Formula & Space group & Theory & Formation energy [eV/atom] \\
\hline
ReRu2Sb & I4/mmm & r2SCAN & 0.42 \\
Cu-Ag-In compound Cu3AgIn5 & No. 119 & r2SCAN & -0.02 \\